Calculated properties

reaction Al(CH3CH(CH2)CH3)3I* → Al(CH3CH(CH2)CH3)2I* + CH3CH(CH2)CH3* on Al/Cu-terminated θ-CuAl2(101)
functional: rev-vdW-DF2
remark: this method missed its lab check; an earlier saddle may be higher; only an estimate, as no saddle converged
activation energy from the adsorbed reactant: 0.35 eV

reaction SiH4* → SiH3* + H* on Si-terminated PtSi(011) (axes b < a < c) precovered with 3.8 CH2CHCH2 per nm², surface cell area 1.58 nm²
functional: RPBE//rev-vdW-DF2
remark: the barrier may be too low, as DFT didn't follow the whole path; the reactant is unbound in this method, so this means little
activation energy from the adsorbed reactant: 1.07 eV

the reaction Mo(HN(CH3)2)(N(CH3)2)2(NH2)* → Mo(N(CH3)2)2(NH2)* + HN(CH3)2* on Mo/N-terminated β-Mo2N(001)
functional: r²SCAN+rVV10//rev-vdW-DF2
remark: the same calculation in rev-vdW-DF2 missed its lab check; may include the slab's own magnetism; the program warned about an electronic state; only an estimate, as no saddle converged
activation energy from the adsorbed reactant: 0.66 eV

reaction Rh(MeCp)(chd)* → Rh(cyclo[C(CH2)CHCHCHCH])(chd)* + H* on Rh(111) precovered with 10.2 H per nm², 1.57 nm² cell, chd: 1,3-cyclohexadiene
functional: rev-vdW-DF2
remark: this method missed its lab check on clean surfaces' barriers
activation energy from the adsorbed reactant: 0.43 eV
transition-state destabilization relative to the clean surface, both energies referenced to the gas (positive = less stable): 0.21 eV

reaction Al(N(CH3)2)3* → Al(N(CH3)2)2* + N(CH3)2* on Al-terminated RuAl(100) precovered with 1.9 acac per nm², 1.61 nm² cell, acac: acetylacetonate
functional: optB88-vdW//rev-vdW-DF2
remark: the same calculation in rev-vdW-DF2 missed its lab check on clean surfaces' barriers; the barrier may be far too high, as the path may not begin at the reactant's lowest pose; the layer rearranges into a higher form than its reference, and a lower one may exist
activation energy from the adsorbed reactant: 1.08 eV
transition-state level on the energy profile, with the gas-phase reactant as zero: -2.06 eV
transition-state destabilization relative to the clean surface, both energies referenced to the gas (positive = less stable): 0.21 eV

the reaction AlH(CH3)2* → Al(CH3)2* + H* on Al/Ni-terminated NiAl(110) precovered with 3.0 Me-amd per nm², 1.64 nm² cell, Me-amd: N,N'-dimethylacetamidinate
functional: RPBE//rev-vdW-DF2
remark: the reactant is unbound in this method, so this means little; the top lies below the separated reactants or products
activation energy from the adsorbed reactant: -0.01 eV

the reaction MoOBr* → MoBr* + O* on Si-terminated Mo5Si3(110)
functional: RPBE//rev-vdW-DF2
remark: the saddle has no imaginary mode on a rigid slab
activation energy from the adsorbed reactant: 0.06 eV

reaction Zr(cyclo[C(CH3)CHCCHCH])(MeCp)* → Zr(MeCp)* + cyclo[C(CH3)CHCCHCH]* on Al-terminated D023-ZrAl3(110)
functional: RPBE//rev-vdW-DF2
remark: an adsorbate's ring lies on the surface, and has nearly left its metal; the saddle has no imaginary mode on a rigid slab; the barrier may be too low, as DFT didn't follow the whole path; DFT didn't follow the whole path
activation energy from the adsorbed reactant: 0.90 eV

reaction N2H4* → 2 NH2* on Ru(10-15) precovered with 1.2 dmpd per nm², 1.69 nm² cell, dmpd: 2,4-dimethylpentadienyl
functional: RPBE//rev-vdW-DF2
activation energy from the adsorbed reactant: 0.42 eV
Ea,rev (from separately adsorbed products): 2.94 eV

CH₃OH(ads) → CH₃(ads) + OH(ads) on Ir(111) at an acac precoverage of 3.1 nm⁻², 1.61 nm² cell, acac: acetylacetonate
functional: rev-vdW-DF2
remark: this method missed its lab check on clean surfaces' barriers; the layer has a lower arrangement that the search missed; the search may have missed a lower arrangement of the layer; only an estimate, as no saddle converged
activation energy from the adsorbed reactant: 1.50 eV
transition-state level on the energy profile, with the gas-phase reactant as zero: 1.06 eV

dissociation of adsorbed CH₂C(C)CH₂ into adsorbed CH₂CC and CH₂ on the Al-terminated Ni₂Al₃(101̄1) surface
functional: rev-vdW-DF2
remark: this method missed its lab check
activation energy from the adsorbed reactant: 1.56 eV

the reaction (CH3)2NNH2* → N(CH3)2* + NH2* on Mo(110) precovered with 2.7 CH2CHCH2 per nm², 1.12 nm² cell
functional: r²SCAN+rVV10//rev-vdW-DF2
remark: the same calculation in rev-vdW-DF2 missed its lab check on clean surfaces' barriers; the layer rearranges into a higher form than its reference, and a lower one may exist
activation energy from the adsorbed reactant: 0.47 eV
transition-state destabilization relative to the clean surface, both energies referenced to the gas (positive = less stable): 0.88 eV

reaction Ta((CH3)3CN)(N(CH3)2)(NH2)* → Ta((CH3)3CN)(HN(CH3)2)(NH)* on N-terminated ε-TaN(10-11)
functional: r²SCAN+rVV10//rev-vdW-DF2
remark: the same calculation in rev-vdW-DF2 missed its lab check
activation energy from the adsorbed reactant: 1.62 eV

the reaction AlH(CH3)2* → AlH(CH3)* + CH3* on Al-terminated Al3Ti(110) precovered with 3.6 N(CH3)2 per nm², 1.4 nm² cell
functional: r²SCAN+rVV10//rev-vdW-DF2
remark: the same calculation in rev-vdW-DF2 missed its lab check on clean surfaces' barriers; the layer rearranges into a higher form than its reference, and a lower one may exist; an adsorbed state may be short-lived; it may split as it lands; the saddle has no imaginary mode on a rigid slab; the top lies below the separated reactants or products
activation energy from the adsorbed reactant: -0.02 eV

decomposition of MoO₂Br₂* to MoO₂Br* + Br* over silicon-terminated tetragonal MoSi₂(112) with preadsorbed iodine (5.6 atoms/nm²), surface cell area 1.24 nm²
functional: r²SCAN+rVV10//rev-vdW-DF2
remark: the same calculation in rev-vdW-DF2 missed its lab check on clean surfaces' barriers; the surface itself rearranges; the layer rearranges into a higher form than its reference, and a lower one may exist; the search may have missed a lower arrangement of the layer
activation energy from the adsorbed reactant: 1.20 eV
transition-state level on the energy profile, with the gas-phase reactant as zero: -1.50 eV
transition-state destabilization relative to the clean surface, both energies referenced to the gas (positive = less stable): 1.92 eV

reaction Ti(CH3)2Cp2* → Ti(CH3)2(Cp)* + (Cp)* on Si-terminated C54-TiSi2(111) precovered with 8.8 Cl per nm², surface cell area 1.82 nm²
functional: r²SCAN+rVV10//rev-vdW-DF2
remark: the same calculation in rev-vdW-DF2 missed its lab check on clean surfaces' barriers; the surface itself rearranges; the layer rearranges into a lower form than its reference; the barrier may be far too high, as the path may not begin at the reactant's lowest pose; counts from the reactant's rearranged layer; the top may be too high, as its layer is in a higher form than the reactant's; may include a further rebuilding of the surface; a lower path may have been missed; only an estimate, as no saddle converged
activation energy from the adsorbed reactant: 2.26 eV

the reaction Si2H6* → SiH3SiH2* + H* on Ni-terminated δ-Ni2Si(100) (axes b < a < c) precovered with 2.9 PF3 per nm², 1.05 nm² cell
functional: RPBE//rev-vdW-DF2
remark: the layer rearranges into a higher form than its reference, and a lower one may exist; it may split as it lands
activation energy from the adsorbed reactant: 0.03 eV

surface reaction TiO* → Ti* + O* on the N/Ti-terminated TiN(100) surface
functional: r²SCAN+rVV10//rev-vdW-DF2
remark: the same calculation in rev-vdW-DF2 missed its lab check
activation energy from the adsorbed reactant: 2.32 eV

the reaction Ni(CH2CHCH2)(Cp)* → Ni(Cp)* + CH2CHCH2* on Si-terminated NiSi2(111) precovered with 15.6 Ni per nm², 1.15 nm² cell
functional: RPBE//rev-vdW-DF2
remark: DFT didn't follow the whole path
activation energy from the adsorbed reactant: 0.46 eV
Ea,rev (from separately adsorbed products): 1.27 eV
transition-state level on the energy profile, with the gas-phase reactant as zero: 0.12 eV

reaction Co(CH₂CHCH₂)(CO)₃* → Co(CO)₃* + CH₂CHCH₂* on the Co/Si termination of CoSi(100) precovered by CH₃ at 5.1 per nm², surface cell area 1.56 nm²
functional: optB88-vdW//rev-vdW-DF2
remark: the same calculation in rev-vdW-DF2 missed its lab check on clean surfaces' barriers; the barrier may be too high, as the path starts above the reactants' lowest state
activation energy from the adsorbed reactant: 1.61 eV
transition-state level on the energy profile, with the gas-phase reactant as zero: 0.22 eV
transition-state destabilization relative to the clean surface, both energies referenced to the gas (positive = less stable): 1.05 eV

decomposition of SiH₂I₂* to SiHI₂* + H* over silicon-terminated tetragonal WSi₂(112) with preadsorbed oxygen (12.9 atoms/nm²), surface cell area 1.24 nm²
functional: r²SCAN+rVV10//rev-vdW-DF2
remark: the same calculation in rev-vdW-DF2 missed its lab check on clean surfaces' barriers; the surface itself rearranges; it may split as it lands; may include a further rebuilding of the surface
activation energy from the adsorbed reactant: 1.30 eV

MoOBr₂(a) → MoOBr(a) + Br(a) on Si-terminated Mo₃Si(110) predosed to a coverage of 11.8 O atoms/nm², surface cell area 1.35 nm²
functional: r²SCAN+rVV10//rev-vdW-DF2
remark: the same calculation in rev-vdW-DF2 missed its lab check on clean surfaces' barriers; the surface itself rearranges; the layer rearranges into a higher form than its reference, and a lower one may exist; the layer has a lower arrangement that the search missed; the saddle has no imaginary mode on a rigid slab
activation energy from the adsorbed reactant: 0.22 eV

reaction SiH3CH3* → CH3* + SiH3* on Si-terminated CoSi2(111) precovered with 1.3 iPr-amd per nm², 1.49 nm² cell, iPr-amd: N,N'-diisopropylacetamidinate
functional: rev-vdW-DF2
remark: this method missed its lab check on clean surfaces' barriers
activation energy from the adsorbed reactant: 1.78 eV
Ea,rev (from separately adsorbed products): 2.27 eV
transition-state level on the energy profile, with the gas-phase reactant as zero: 1.51 eV

bond-breaking step that turns adsorbed SiIOCH(CH₃)₂ into adsorbed SiOCH(CH₃)₂ plus iodine adatom on Si/Ti-terminated Ti₅Si₃(0001)
functional: RPBE//rev-vdW-DF2
remark: the program warned about an electronic state
activation energy from the adsorbed reactant: 0.71 eV